DFT results

solid Hf(C14H25N2)2(NMe2)2 (C14H25N2 has SMILES CC(=NC1CCCCC1)[N-]C1CCCCC1), molecular crystal, space group P21/c, Z = 4 in the primitive cell, hypothetical structure based on the Zr analogue
functional: r²SCAN+rVV10//rev-vdW-DF2
remark: the same calculation in rev-vdW-DF2 missed its lab check on differences between like compounds
vibrationless sublimation energy Δ_subE at 0 K: 188.3 kJ mol⁻¹
estimated sublimation enthalpy ΔH_sub at 298 K (static ΔE_sub − 2RT): 183.4 kJ mol⁻¹